DFT results

Formula, Space group, System, Method, Remark, Result
"hexagonal MoTe₂ (2H, P63/mmc) with 6.25% P occupancy of the Te site (1.6×10²¹ P atoms/cm³)", -, "non-SOC calculation, bulk layered phase, ordered array of charge-neutral dopants, undoped lattice constants from r2SCAN+rVV10", r2SCAN on r2SCAN+rVV10 geometries, not checked against measurements; its carriers are neither clearly free nor bound, "band velocity relative to the undoped band's (corrected for the array's band folding, valence band, at the level that one hole per dopant would reach) 1.03; spectral weight kept by the valence band after unfolding, at the nominal EF for one hole per dopant 80 %; share of the band on P (valence band, at the level that one hole per dopant would reach) 1.9 %; share of the band on the replaced atom before doping (valence band, at the level that one hole per dopant would reach) 1.1 %"
interstitial oxygen in amorphous indium gallium zinc oxide (In:Ga:Zn = 1:4:1), -, "site with a peroxide local minimum at q = 0, O–cation distances 2.19 Å (In) and 2.19 Å (In) at one end, 1.87 Å (Ga) and 2.27 Å (In) at the other, EF = E_VBM + Eg, w.r.t. ½O₂", HSE06, "a learned potential made the glass; not checked against measurements, and a related check on crystals missed; one site in one model; includes a lasting rearrangement of the glass", "E_form, charge state -2 -2.36 eV"
CCN(a) → CN(a) + C(a) on the ruthenium (0001) surface, -, -, harmonic transition-state theory on r2SCAN+rVV10//rev-vdW-DF2, the same calculation in rev-vdW-DF2 missed its lab check on barriers, "200 °C forward rate constant, log10(k/s⁻¹) 5.2; 300 °C forward rate constant, log10(k/s⁻¹) 6.5; 400 °C forward rate constant, log10(k/s⁻¹) 7.4; 300 °C reverse rate constant per site at unit coverages, log10(k/s⁻¹) -1.7"
BN, "F4̄3m, No. 216", "H substitutional on N, 1 × 10²⁰ cm⁻³ defects in the +1 charge state, 1 unpaired electron each, excluding scattering by free carriers", r2SCAN + T-matrix and Boltzmann transport, this method missed its lab check on dopants that give free carriers; leaves out scattering by the defect's spin or reorientation, average phonon-defect scattering rate at 3 THz due to the mass difference only 0.023 ns⁻¹; average phonon-defect scattering rate at 4 THz due to the mass difference only 0.071 ns⁻¹; average phonon-defect scattering rate at 6 THz due to the mass difference only 0.34 ns⁻¹; average phonon-defect scattering rate at 8 THz due to the mass difference only 1.0 ns⁻¹; average phonon-defect scattering rate at 12 THz due to the mass difference only 4.6 ns⁻¹; average phonon-defect scattering rate at 16 THz due to the mass difference only 16 ns⁻¹
wurtzite Al0.67Sc0.33N with Y on 8.33% of the cation sites, -, "(0001) film at -2% biaxial strain, one quasi-random Al28Sc16Y4N48 cell, single domain", LDA, not checked against measurements, C11 283 GPa; C12 162 GPa; C13 139 GPa; C33 222 GPa; C44 79 GPa
the gas-phase dissociation CoF(NH2)⁺ → Co(NH2)⁺ + F, -, -, ωB97M-V//ωB97X-D3(BJ), not checked against measurements; a ground state's spin is unsure, energy change on dissociation at 0 K 3.37 eV
bare TiN(100) slab, -, "tricarbonyl(2,3-dimethylbutadiene)ruthenium adsorbed on a full inhibitor layer of 3-hexyne (bound by hexyne → C6H9* + ½ H2; 2.8 per nm²), less one molecule per cell,, 1.78 nm² supercell", transition-state theory on optB88-vdW//r2SCAN+rVV10, "not checked against measurements; its electronic state is in doubt; the adsorbed precursor has a lower state, perhaps behind a barrier; with estimated vibrations", Arrhenius parameter Ea of molecular desorption at 250 °C 1.07 eV; log10(k_des/s⁻¹) for molecular desorption at 150 °C 7.6; log10(k_des/s⁻¹) for molecular desorption at 250 °C 10.1; log10(k_des/s⁻¹) for molecular desorption at 350 °C 11.7
amorphous Al2O3 with 7.2 OH per nm², -, "reaction O-[C3H9Si]* + GaCl3 → O-GaCl2* + [C3H9Si]Cl at a full inhibitor layer of (dimethylamino)trimethylsilane (bound by SiMe3(NMe2) + H* → SiC3H9* + C2H7N; 2.7 per nm²), less one molecule per cell,, 1.11 nm² cell, gas at 10 Pa", transition-state theory on HSE06-D3(BJ)//r2SCAN+rVV10, not checked against measurements; one patch of a glass that a learned potential made; the slab has a lower form; with estimated vibrations, log10(k/s⁻¹) from the adsorbed state at 250 °C -7.3
Mo interstitial in a-AlN, -, "energetically preferred site of each cell, arithmetic mean over cells", r²SCAN, not checked against measurements; a learned potential made the glass, ε(4+/3+) − Ev 0.15 eV; ε(3+/2+) − Ev 0.68 eV; ε(2+/+) − Ev 1.02 eV; ε(+/0) − Ev 1.59 eV
gaseous WCl3⁻, -, "quintet, anion of: tungsten trichloride", r2SCAN-D4//ωB97X-D3(BJ), "the triplet is spin-contaminated, so the true gap may differ much", Eel(S = 1) − Eel(S = 2) 0.42 eV
a C vacancy near the interface of SiO2 on the polar faces of 4H-SiC, -, "5.8 Å into the 4H-SiC from interface 2, the C face, (000-1), of 4H-SiC against SiO2, at a site bonded to 4 Si", HSE06, one site in one model; a metastable level; this method missed its lab check; includes rebonding, "vertical 0 → -1 trap level referenced to the VBM of 4H-SiC 3.32 eV; lattice relaxation energy following the vertical 0 → -1 transition 0.59 eV; vertical -1 → 0 trap level referenced to the VBM of 4H-SiC 1.97 eV; lattice relaxation energy following the vertical -1 → 0 transition 0.76 eV; total mass-weighted displacement, 0/-1 5.0 amu^½ Å"
clean (110) surface of RuAl, -, "surface Al atom (bonded to 6 Ru and 3 Al, and to S of the adsorbate; level with the adsorbate-free surface's top heavy atom) beside reacted H2S (split into S (on Al and Ru) and 2 × H (on Ru)), areal coverage of 1.00 per square nanometer", RPBE ΔSCF on r2SCAN+rVV10 geometries, "its lab check passed, but had no case like this; its calibration, in a metal, may not carry over; other products may be lower", "binding energy of the Al 2p3/2 photoemission line (zero at the Fermi level, calibrated using one measured line) 72.21 eV"
unsupported 7-cation-layer HfO₂ (110) slab cleaved from the monoclinic P21/c phase, -, adsorbate-free, HSE06 on r2SCAN+rVV10 geometries, this method missed its lab check; the k-mesh can miss a band edge, "ionisation potential from the bulk valence band maximum at the higher-vacuum-level face 6.93 eV; IP (bulk VBM, lower-vacuum-level side) 6.88 eV"
gaseous FeF(CO)2⁻, -, "triplet, anion of: dicarbonylfluoroiron", ωB97X-D3(BJ), -, zero-point vibrational energy 0.449 eV; harmonic wavenumber of the lowest-frequency vibration 69 cm^-1; highest harmonic frequency ω_max 1987 cm^-1
zinc-blende SiC, -, "P substitutional on Si, charge +1, defect conc. 1E20 cm-3, w/o free-carrier scattering", HSE06 (partly with r2SCAN force constants) + T-matrix and Boltzmann transport, the same calculation in r2SCAN missed its lab check on dopants that give free carriers, average phonon-defect scattering rate at 2 THz due to the mass difference only 0.00071 ns⁻¹; average phonon-defect scattering rate at 3 THz due to the mass difference only 0.0039 ns⁻¹; average phonon-defect scattering rate at 4 THz due to the mass difference only 0.014 ns⁻¹; average phonon-defect scattering rate at 6 THz due to the mass difference only 0.10 ns⁻¹; average phonon-defect scattering rate at 8 THz due to the mass difference only 0.64 ns⁻¹; average phonon-defect scattering rate at 12 THz due to the mass difference only 2.1 ns⁻¹
SiHCl₂* dissociation to SiHCl* + Cl* at the (110) surface of molybdenum, -, -, harmonic transition-state theory on optB88-vdW//rev-vdW-DF2, the same calculation in rev-vdW-DF2 missed its lab check on barriers; the saddle is mainly another motion than the bond's breaking, "200 °C forward rate constant, log10(k/s⁻¹) 12.3; 300 °C forward rate constant, log10(k/s⁻¹) 12.3; 400 °C forward rate constant, log10(k/s⁻¹) 12.3; 300 °C reverse rate constant per site at unit coverages, log10(k/s⁻¹) 2.9"